the reactant complex of the gas-phase ligand exchange Cu(P(CH3)3)(acac) + BH3 → CuH(P(CH3)3) + BH2OC(CH3)(CHC(CH3)(O)) (singlet; acac: acetylacetonate) was studied in ωB97X-D3(BJ), where its Cu–O distance (bond broken in the reaction) equals 1.95 Å, its Mayer bond order for the copper–oxygen bond that undergoes cleavage in the reaction equals 0.64, its B–H distance (bond broken in the reaction) equals 1.22 Å, its Mayer bond order for the boron–hydrogen bond that undergoes cleavage in the reaction equals 0.88, its r(Cu–H) for the bond made in the reaction equals 2.78 Å and its Cu-H Mayer bond order (bond formed by the reaction) equals 0.00.

The band of the N-H stretch of weakly hydrogen-bonded NH bonded to two Si (one mode per cell) at the reacting site after the step N-H* + N-HfCl3* → (N)2HfCl2* + HCl (earlier: HfCl4 binds at N-H and loses Cl as HCl) on β-Si3N4(0001) with 6.0 NH2/nm² and 6.0 NH/nm² (cell area 1.5 nm²) was studied in DFT (PBEsol) (remark: another conformer than in r2SCAN+rVV10; the product may have lower forms), where its average length of the stretching bonds equals 1.033 Å.

A complex of a silicon dopant on an aluminum site and a missing aluminum atom in wurtzite AlN in P6_3mc (defect charge +1, C1 point symmetry) was studied in HSE06 at r²SCAN's lattice (remark: the ground state's spin is unsure), where its shortest Si–N bond length at the defect equals 1.703 Å.

Within harmonic transition-state theory on rev-vdW-DF2, RuCl2(CO)3* → RuCl(CO)3* + Cl* over RuSi(110) in the CsCl structure type, Ru/Si-terminated, carrying 3.1 N(CH3)2/nm² (surface cell area 0.97 nm²) (remark: this method missed its lab check on clean surfaces' barriers; the barrier may be too high, as the path starts above the reactants' lowest state; the surface itself rearranges; may be too fast, as any rise to the separated fragments isn't counted) is found to have a log10 γ (reaction probability per gas-phase collision with the surface, no blocking by the layer, 300 °C) of 0.0.

Within optB88-vdW//rev-vdW-DF2, cleavage of hydrogen from surface-bound PH3, with PH2 and H both staying adsorbed, on Ni2Al3(10-11) terminated by aluminum (remark: the same calculation in rev-vdW-DF2 missed its lab check) is found to have an activation energy from the adsorbed reactant of 0.36 eV and an apparent activation energy relative to the gas-phase reactant of -0.38 eV.

Within rev-vdW-DF2, SiH3SiH2 on acac-precovered Mo(110) (2.3 acac/nm²) (1.75 nm² cell, acac: acetylacetonate) (remark: this method missed its lab check on clean surfaces; an adsorbed state may be short-lived; the layer has a lower arrangement that the search missed; the clean surface's cell may differ in width) is found to have a weakening of adsorption relative to the clean surface (positive if weaker) of 0.20 eV.

Within r2SCAN meta-GGA, a Ga atom (bonded to 4 O; 3.93 Å from the defect) at an O vacancy holding two H (charge 0; as two H on metals; the missing O was bonded to 2 In and 2 Zn; nearest metals In at 2.0 Å, Zn at 2.0 Å, Zn at 2.2 Å, In at 2.7 Å and Ga at 3.3 Å) in amorphous InGaZnO4 generated with a cooling rate of 3 K/ps (remark: not checked against measurements; a learned potential made the glass; with the core hole its sign may differ) is found to have an initial-state gallium 1s core-electron binding energy minus its mean value in the film without defects of 0.13 eV and a defect-induced initial-state shift in the Ga 1s binding energy of the same atom of -0.13 eV.

Within r²SCAN with HSE06 band edges, Ag on Al's site in GaAl7N8 in Cm (an ordered alloy, on the 2a site with 4 N neighbours at a mean 1.90 Å) (remark: less sure for a partly filled d or f shell; the host's gap may be too narrow) is found to have a (+/0) defect level above the top of the valence band of 1.11 eV, a (+/0) defect level below the bottom of the conduction band of 4.12 eV, a (0/-) defect level above the top of the valence band of 1.91 eV, a (0/-) defect level below the bottom of the conduction band of 3.32 eV, a (-/2-) defect level above the top of the valence band of 2.68 eV and a (-/2-) defect level below the bottom of the conduction band of 2.55 eV.

the reactant complex of the gas-phase protolysis ScCl2I + HI → ScClI2 + HCl (singlet) was studied in ωB97M-V//ωB97X-D3(BJ) (remark: not checked against measurements), where its enthalpy at 298 K with respect to the infinitely separated reactants equals -54.6 kJ mol⁻¹.

Within BEEF-vdW on rev-vdW-DF2 geometries, an ordered monolayer of the carboxylic acid C13H23F3O2 (R-COOH → RCOO* + ½ H2, R = 12,12,12-trifluorododecyl) on clean Ta(110) (4.35 molecules per square nanometre, with 1 in the computational cell) (remark: not checked against measurements; a carboxylate has bent over, and binds through its carbon too) is found to have a monolayer formation energy per molecule from the uncoated substrate and the vapor (negative values favorable) of -3.68 eV.

Within LAK on r²SCAN geometries, an O atom (bonded to 2 In and 1 Ga; 3.23 Å from the defect) at interstitial H (charge +1; as a hydroxyl; nearest metals Ga at 2.3 Å, Ga at 2.6 Å, Ga at 2.8 Å, Ga at 2.8 Å and Ga at 2.8 Å) in a-InGaO (In:Ga = 1:5) (remark: such values missed their lab check; a learned potential made the glass; the sign means little, as η is near 1) is found to have a ¹⁷O QCC (C_Q) of 4.22 MHz.

Within r²SCAN molecular dynamics, the recoil ejection of Cl from the surface of monoclinic HfO2(-111), initially bare, with 0.8 HCl per nm² added (outermost Cl atom with 3 Cl-Hf bonds to the surface, 6.194 eV recoil along the outward surface normal, 1.31 nm² cell, 0 K, single trajectory) is found to have an atomic-sphere magnetic moment of the Cl at t = 8.8 fs of 0.00 μ_B, an atomic-sphere magnetic moment of the Cl at t = 19.3 fs of 0.00 μ_B, an atomic-sphere magnetic moment of the Cl at t = 29.8 fs of 0.00 μ_B, an atomic-sphere magnetic moment of the Cl at t = 40.3 fs of 0.00 μ_B and an atomic-sphere magnetic moment of the Cl at t = 52.3 fs of 0.00 μ_B.

Within HSE06 hybrid DFT, an Al vacancy in the interfacial region of pseudomorphic Al0.25Ga0.75N on GaN(0001) (depth 4.2 Å in Al0.25Ga0.75N from interface 1, GaN Ga-face (0001) contacting Al0.25Ga0.75N, bonded to 4 N) (remark: one site in one model; a metastable level; the defect moves or rebonds away from this site; a broken-symmetry spin state; this method missed its lab check) is found to have an energy of the +2/+1 transition level relative to the valence-band edge of GaN of 1.07 eV, a (+2/+1) charge transition level below the CBM of GaN of 2.15 eV, an energy of the +2/+1 transition level relative to the valence-band edge of Al0.25Ga0.75N of 1.24 eV and a (+2/+1) charge transition level below the CBM of Al0.25Ga0.75N of 2.47 eV.

Cu diffusion along the coincidence interface of Ru(0001) with O-terminated α-quartz SiO2(0001) (13:4 heterointerface supercell, azimuthal angle 13.9°, misfit strain of -0.9% and -0.9% accommodated in SiO2) was studied in RPBE (remark: the same calculation in r2SCAN missed its lab check; an idealized interface), where its Q ∥ [2-1-10] (incl. any defect formation) equals 1.30 eV, its Q ∥ [01-10] (incl. any defect formation) equals 1.30 eV, its activation energy in the easiest direction minus the bulk value equals -3.13 eV and its activation energy in the easiest direction minus the bulk value, plus the segregation energy equals -4.03 eV.

gallium diffusion along the Σ5 (210)[001] symmetric tilt grain boundary in fcc rhodium was studied in r2SCAN meta-GGA (remark: this method missed its lab check), where its energy change on segregation from the lowest-energy site in bulk Rh (negative if energetically favourable) equals -0.46 eV.

Within r2SCAN meta-GGA, an In atom (bonded to 6 O; 2.63 Å from the defect) at interstitial H (charge -1; as a hydroxyl; nearest metals In at 2.4 Å, In at 2.6 Å, In at 2.6 Å, In at 2.9 Å and In at 2.9 Å) in glassy In2O3 (remark: not checked against measurements; a learned potential made the glass; it may ionize in a larger cell; metals trap two of the electrons, and in HSE06 such forms are almost never as stable as charge +1; includes a lasting rearrangement of the glass; without the cell's charged background, about 0.2 eV higher per unit of positive charge; with the core hole its sign may differ) is found to have an initial-state indium 1s core-electron binding energy minus its mean value in the film without defects of -0.04 eV and a defect-induced initial-state shift in the In 1s binding energy of the same atom of 0.02 eV.

CH adsorbed on Ir(211) precovered with 3.7 O per nm² (1.09 nm² cell) was studied in rev-vdW-DF2 (remark: this method missed its lab check on clean surfaces), where its E_form using CH4 gas and H2 gas as references equals 0.75 eV and its weakening of adsorption relative to the clean surface (positive if weaker) equals 0.30 eV.

the reaction SiH3CH3* → CH3* + SiH3* on Ni/Si-terminated NiSi(111) precovered with 1.9 dmap per nm² (1.54 nm² cell, dmap: 1-dimethylamino-2-propoxide) was studied in optB88-vdW//rev-vdW-DF2 (remark: the same calculation in rev-vdW-DF2 missed its lab check on clean surfaces' barriers; the layer has a lower arrangement that the search missed; a lower path, on which other bonds change too, may exist; the clean surface was searched harder than the layer; the clean surface's cell may differ in width), where its change in apparent activation energy relative to the clean surface, both measured from the gas phase equals 0.48 eV.

An iron dopant on a boron site in cubic BN (M_tot = 4 μ_B at q = +1, M_tot = 5 μ_B at q = 0, metastable state at q = +1) was studied in DD-r²SCAN + one-dimensional multiphonon theory with HSE06 coupling (remark: a lower electronic state was found; from an extrapolated curve; such values missed their lab check badly, and real capture can be far faster), where its direct multiphonon hole capture cross-section at 300 K, charge state 0 equals 6.5e-15 cm².

InSb (F-43m) with Ge replacing 3.12% of the Sb atoms (4.5×10²⁰ cm⁻³) (ordered doping with neutral centers, lattice parameters constrained to undoped r2SCAN+rVV10 values, excluding spin-orbit coupling) was studied in r2SCAN meta-GGA (remark: not checked against measurements), where its M_rms·V_cell for dopant scattering of holes (q = 0.48 Å⁻¹, states 0.25 eV from E_v) equals 39 eV Å³.

the reaction of [Hg(C2H8N2)(H2O)3]²⁺ with C2H8N2 in water to give [Hg(C2H8N2)2]²⁺ and 3 H2O (ligand, in any protonation state: ethylenediamine) was studied in r²SCAN-D4/SMD//B3LYP-D4 with no outer waters (remark: the same calculation in ωB97M-V/SMD missed its lab check; the method's mean absolute error on like measurements is 10.1 log units), where its binding constant expressed as log10 K at 25 °C equals 17.1.

Within DFT-LDA, polar orthorhombic (Pca21) ZrO2 with Al on 6.25% of the cation sites and compensating vacancies on 1.56% of the O sites, with the dopants filling adjacent cation planes in turn, normal to the polar phase's c axis (stress-free, Zr30Al2O63 cell) (remark: not checked against measurements) is found to have an a-axis lattice parameter of 5.196 Å, a b lattice parameter of 5.005 Å and a unit-cell edge c of 5.021 Å.

A Si atom (bonded to 3 O at 1.61 to 1.81 Å and 1 Si at 2.59 Å; 2.2 Å from the defect's centre; 2.0 Å into the amorphous SiO2 from the interface at the Si face (0001) of 4H-SiC) at an O vacancy with added 2 H (charge +2; 1.2 Å into the amorphous SiO2 from the interface at the Si face (0001) of 4H-SiC) in a stack of SiO2 on the polar planes of SiC (4H polytype) was studied in HSE06 hybrid DFT (remark: one small model of the interface; the passivant doesn't stay bonded at the defect), where its Si IAO charge (ground state) equals 1.36 e.

Within HSE06 hybrid DFT, a scandium dopant on a zinc site in zinc-blende ZnSe (energetically preferred configuration in each charge state) (remark: not checked against measurements) is found to have a triply degenerate eigenvalue of the elastic dipole tensor (q = +1, E_F = E_v, > 0 for dilatation of the crystal) of 5.5 eV.